DFT results

Within GGA-PBEsol, trigonal Ga$_2$Cu$_3$Pd$_4$(10$\bar{1}$0) surface (No. 164) (7.2 Å thick film) is found to have a work function of 4.66 eV.
Within r2SCAN+SOC, hexagonal CuLaMg(10$\bar{1}$0) surface (No. 189) (19.8 Å thick film) is found to have a work function of 2.83 eV.
Within r²SCAN, rhombohedral Cu$_2$NiRu(11$\bar{2}$0) surface (No. 160) (3.9 Å thick film) (remark: doubtful: the cells may be in different spin or electronic states, so their differences needn't come from the stated change) is found to have a work function of 4.23 eV.
hexagonal trinickel aluminide(0001) surface (No. 194) (8.1 Å thick film) was studied in HSE06 (remark: doubtful), where its work function equals 4.54 eV.